crystal	space group	case	functional	remark	result
thermal ALD of Al3Ti on Al-terminated Al3Ti(110) from Ti(CH3CH(CH3)O)4, then Al(CH3CH(CH2)CH3)3	-	doses: 10 Pa for 2 s then 100 Pa for 10 s, with 5 s purges	a mean-field microkinetic model on rev-vdW-DF2 (worse than guessing on published processes)	this model missed its lab check; the model has no sink for the precursor's carbon, so any that stays limits growth; saturation is unsure, as dense layers rebuild the surface; the cycles deposit an excess of the co-reactant's metal, with solid C favoured; the co-reactant alone keeps depositing its own metal	net GPC (Al, 300 °C) 21 atoms/nm²; net GPC (Ti, 300 °C) 0.00 atoms/nm²
the reaction Ti(CH3)Cl3* + Si* → Ti(CH3)Cl2* + SiCl* on Si-terminated C49-TiSi2(021) (axes a < c < b)	-	-	harmonic transition-state theory on rev-vdW-DF2	this method missed its lab check on barriers; the surface itself rearranges	log10 of the reverse rate constant in s⁻¹ at 300 °C, per site at unit coverages -0.4
HF* dissociation to F* and H* on the Si/Ti-terminated Ti₅Si₃(0001) surface	-	-	harmonic transition-state theory on RPBE//rev-vdW-DF2	the program warned about an electronic state	log10 of the forward rate coefficient in s⁻¹ at 200 °C 13.0; log10 of the forward rate coefficient in s⁻¹ at 300 °C 12.9; log10 of the forward rate coefficient in s⁻¹ at 400 °C 12.9; log10 γ at 300 °C, γ = reaction probability per gas-surface collision -0.2
copper ad-atom on a single freestanding sheet of 2H-phase MoSe₂	-	-	r2SCAN+rVV10	not checked against measurements	binding energy of the free neutral atom to the sheet (positive if bound) 1.63 eV
N₂OSi₂	Cmc2₁	As_N center	HSE06	-	spectral width of the emission at room temperature (e⁻ capture, initial q = +1) 0.68 eV
thermal atomic layer deposition of Al₃Ta from sequential pulses of TaBr₅ and AlH₃(N(CH₃)₃) on the Al-terminated Al₃Ta(110) surface	-	doses: 10 Pa for 2 s then 100 Pa for 10 s, with 5 s purges	a mean-field microkinetic model on r2SCAN+rVV10//rev-vdW-DF2 (worse than guessing on published processes)	this model missed its lab check; some by-products' volatility is assumed; saturation is unsure, as dense layers rebuild the surface; the cycles deposit an excess of the co-reactant's metal; the amount may depend on the film's assumed reach; the co-reactant alone keeps depositing its own metal	net GPC (Al, 300 °C) 11000 atoms/nm²; net GPC (Ta, 300 °C) 0.00 atoms/nm²
the gas-phase dissociative ionization e⁻ + PF3 → PF2 + F⁺ + 2 e⁻	-	-	r2SCAN-D4//ωB97X-D3(BJ)	not checked against measurements	thermodynamic energy threshold E_thr at 0 K 23.04 eV
gas-phase DEA reaction TeOF₂ + e⁻ → TeF₂ + O⁻	-	-	ωB97M-V//ωB97X-D3(BJ)	not checked against measurements	thermodynamic energy threshold E_thr at 0 K 2.74 eV
gas-phase reaction SnEtCl3 → SnHCl3 + C2H4	-	-	CCSD(T)//PBE0-D3(BJ)	not checked against measurements	ΔH‡ (298 K), one step 317.9 kJ/mol
amorphous Al₂O₃ with 7.2 F per nm², with adsorbed HCOOH	-	not dissociated, surface concentration 0.90E14 cm-2	ωB97M-V//r2SCAN+rVV10	not checked against measurements; one small patch, and a learned potential made the glass; the surface is metastable, as it has a lower form	E_ads (negative for stable adsorption) -1.70 eV
gas-phase dissociation HfI(NMe2)3 → HfI(NMe2)2 + NMe2	-	-	r2SCAN-D4//ωB97X-D3(BJ)	not checked against measurements	ΔE_diss(0 K) 4.04 eV
clean NiAl(110)	-	C atom (bonded to O and S, and to 2 Ni of the surface) of intact adsorbed COS, adsorbate coverage of 1.08 per nm²	RPBE ΔSCF on r2SCAN+rVV10 geometries	not checked against measurements; at best metastable, as a reacted form is lower	XPS chemical shift of C 1s vs. C bonded to O and S in the free COS molecule, corrected by adding the adsorbate-free surface's work function -4.97 eV
BCuIr	Fdd2	r2SCAN cell and atomic positions, with b > a > c	HSE06	-	(ρ₀λ)_a, constant mean free path 58.1 ×10⁻¹⁶ Ω m²; ρ₀λ product along b (constant mean free path approximation) 47.8 ×10⁻¹⁶ Ω m²; resistivity–mean free path product for transport along c, constant-λ approximation 37.8 ×10⁻¹⁶ Ω m²; ρ0λ from the directionally averaged conductivity in the constant-mean-free-path approximation 46.5 ×10⁻¹⁶ Ω m²
non-crystalline In-Ga oxide of metal composition In:Ga = 3:1	-	O atom (bonded to 4 In; 3.22 Å from the defect) at interstitial H (charge +1; as a hydroxyl; nearest metals In at 2.7 Å, In at 2.8 Å, In at 2.8 Å, Ga at 3.0 Å and In at 3.2 Å)	r2SCAN	not checked against measurements; a learned potential made the glass; includes a lasting rearrangement of the glass; without the cell's charged background, about 0.2 eV higher per unit of positive charge; with the core hole its sign may differ	ΔEB(O 1s, initial state) with respect to the pristine-film O average -0.16 eV; initial-state O 1s core-level binding energy shift relative to the same atom in the defect-free structure 0.07 eV
gas-phase DEA reaction CrOBr + e⁻ → CrBr + O⁻	-	-	PBE0-D3(BJ)//ωB97X-D3(BJ)	not checked against measurements	thermodynamic energy threshold E_thr at 0 K 3.20 eV
fluorinated monoclinic HfO2(-111), with 18.3 F per nm²	-	reaction Hf* + 4 F* + SiH4(g) → Hf vacancy + HfHF3(g) + SiH3F(g) at a top Hf atom (originally bonded to already come out onto the surface, 6.3 Å from its site, and has 6 F), in a rebuilt form of the surface, 1.31 nm² cell	ωB97M-V//r2SCAN+rVV10	r2SCAN+rVV10 missed its lab check on which materials etch; the surface has many rebuilt forms, and lower ones may exist; the surface is metastable, as it has a lower form	total reaction energy per atom removed 3.84 eV
thermal ALD of PtSi on Si-terminated PtSi(011) (axes b < a < c) from Pt(CH3)2(CO)2, then SiH3Cl	-	doses: 10 Pa for 2 s then 100 Pa for 10 s, with 5 s purges	a mean-field microkinetic model on r2SCAN+rVV10//rev-vdW-DF2 (worse than guessing on published processes)	this model missed its lab check; growth from the precursor alone may be false; the model has no sink for the precursor's carbon, so any that stays limits growth; some by-products' volatility is assumed; saturation is unsure, as dense layers rebuild the surface; no growth of PtSi, with solid SiC favoured; that may be false, as this functional puts deposition too far uphill	net GPC (Pt, 100 °C) 0.00 atoms/nm²; net GPC (Si, 100 °C) 0.00 atoms/nm²; net GPC (Pt, 200 °C) 0.00 atoms/nm²; net GPC (Si, 200 °C) 0.00 atoms/nm²
wurtzite AlN with 16.7% Mg and 16.7% Ti on the cation sublattice	-	(0001) growth plane, -1% biaxial strain, disorder represented by a single quasi-random Al₃₂Mg₈Ti₈N₄₈ supercell	LDA	not checked against measurements	c-axis longitudinal acoustic velocity with piezoelectric stiffening 9.42 km s⁻¹
gaseous SiHF2	-	name: difluorosilyl radical	ωB97M-V without VV10//ωB97X-D3(BJ)	-	net dipole moment 1.44 D
w-Al₀.₇₅Sc₀.₂₅N:Ga with Ga at 16.7% of cation sites	-	(0001) growth plane, 0% biaxial strain, disorder represented by a single quasi-random Al₂₈Sc₁₂Ga₈N₄₈ supercell	PBEsol	not checked against measurements	c-axis longitudinal acoustic velocity with piezoelectric stiffening 8.52 km s⁻¹
alpha-quartz O₂Si	-	Zr_Si-Va_O associate, charge -1, spin 1/2, about C1 symmetry, nucleus: Zr with 3 O at 1.98 to 2.01 Å, part of the defect and with the most spin	PBEsol on HSE06 geometries	hardly checked against measurements for such a metal; the orbital term is left out, and may be large; the isotropic part lacks core polarization	⁹¹Zr anisotropic hyperfine coupling constant b (A∥ = a + 2b) 21.7 MHz
the reaction H2O* + Br* → HBr* + OH* on Mo(111)	-	-	RPBE//rev-vdW-DF2	not checked against measurements	ΔEr (each adsorbed species calculated separately) 1.42 eV
polar orthorhombic (Pca21) HfO2 with Ce on 6.25% of the cation sites	-	(111) film at -2% biaxial strain, one quasi-random Hf30Ce2O64 cell, single domain, axis 1 the long one and 3 along the polarization as counted from fluorite	r2SCAN	not checked against measurements	effective piezoelectric coefficient d33,f of a clamped film along the film normal -3.52 pm/V
AlCu	C2/m	Ru_Al center, Al site, Wyckoff position 2d, β = 125°	RPBE	not checked against measurements	ΔEf relative to the most stable Ru site (Cu-rich limit set by E_f = 0 for a native defect) 1.26 eV; ΔEf relative to the most stable Ru site (Al-rich limit set by E_f = 0 for a native defect) 2.05 eV; formation energy above that of the most favorable Ru site, for chemical potentials at the middle of their allowed range 1.65 eV
MFM capacitor at V = 0 (film: Pca21 Hf₀.₅Zr₀.₅O₂ (001), both electrodes: W (110))	-	8 cation planes thick, ordered alloy, bcc W strained to fit the film, abrupt single-domain model, polarization counted from cubic fluorite, with 1/6 O added for each outermost cation at its top interface, polarized toward the top interface, planes counted from the interface that the polarization points away from	r2SCAN+rVV10	not checked against measurements	average Bader charge of the cations in cation plane 1 2.45 e; average Bader charge of the cations in cation plane 2 2.67 e; average Bader charge of the cations in cation plane 3 2.67 e; average Bader charge of the cations in cation plane 4 2.67 e; average Bader charge of the cations in cation plane 5 2.67 e; average Bader charge of the cations in cation plane 6 2.67 e
NH₂/NH-terminated amorphous Si₃N₄ (4.3 NH₂/nm², 4.3 NH/nm²)	-	reaction N-H* + Ge2H6 → N-GeH2(GeH3)* + H2, 1.16 nm² supercell, gas pressure 10 Pa	transition-state theory on optB88-vdW//r2SCAN+rVV10	r2SCAN+rVV10 missed its lab check on sticking probabilities; its edge-sharing tetrahedra may be unusually reactive; one patch of a glass that a learned potential made; the slab has a lower form; with estimated vibrations	decadic logarithm of the rate coefficient in s⁻¹ for reaction out of the adsorbed state at 250 °C -4.2
non-crystalline Ga₂O₃	-	Ga atom (bonded to 4 O and 1 H; to 5 O without the defect; 2.04 Å from the defect) at an O vacancy holding one H (charge +1; as H on metal; the missing O was bonded to 3 Ga; nearest metals Ga at 1.7 Å, Ga at 2.0 Å, Ga at 2.0 Å, Ga at 2.9 Å and Ga at 3.1 Å)	HSE06 on r2SCAN geometries	such values missed their lab check; a learned potential made the glass	nuclear quadrupole coupling constant C_Q of ⁷¹Ga 5.7 MHz
t-Hf₀.₅Zr₀.₅O₂ (space group P42/nmc) with 6.25% Al on cation sites, 1.56% compensating V_O and 1.56% uncompensated V_O, each per O site	-	cell and ions relaxed to zero stress, single Hf₁₅Zr₁₅Al₂O₆₂ SQS cell	PBEsol	not checked against measurements	shortest cell edge in the pseudocubic setting 5.037 Å; intermediate edge length of the pseudocubic cell 5.039 Å; pseudocubic long-axis length 5.148 Å
amorphous In-Ga-Zn oxide (In:Ga:Zn = 2:1:1)	-	O atom (neighbours Ga at 2.08 Å (which has 4 O), In at 2.10 Å (5 O), In at 2.14 Å (5 O), In at 2.35 Å (6 O); 2.44 Å from the defect) at an O vacancy holding two H (charge +1; as two H on metals; the missing O was bonded to 1 In, 1 Ga and 1 Zn; nearest metals Zn at 1.7 Å, Ga at 2.0 Å, In at 2.3 Å, Ga at 2.8 Å and Zn at 3.6 Å)	r2SCAN	a learned potential made the glass; the structure isn't a minimum in HSE06; this form is never the stable one in HSE06	integrated s spin density within the atom's PAW sphere 0.003 electrons; p-electron spin moment of the atom within its PAW sphere 0.060 electrons
CdLa₄Ru	F4̄3m	r2SCAN-optimized geometry	HSE06	-	average Fermi velocity 1.93 ×10⁵ m/s
the gas-phase dissociation CF3 → CF2 + F	-	-	B2GP-PLYP-D3(BJ)//ωB97X-D3(BJ)	not checked against measurements	ΔE_diss(0 K) 3.67 eV
the reaction W(C6H6)2(g) + 2 SiHCl3(g) + 2 H2(g) → WSi2(s) + 2 C6H6(g) + 6 HCl(g)	-	-	RPBE//rev-vdW-DF2	this method missed its lab check, putting depositions too far uphill	E_elec(products) − E_elec(reactants) 0.45 eV; Gibbs free energy change at 200 °C for gaseous reactants and products each at 1 bar -1.58 eV; Gibbs free energy change at 300 °C for gaseous reactants and products each at 1 bar -2.00 eV; Gibbs free energy change at 400 °C for gaseous reactants and products each at 1 bar -2.42 eV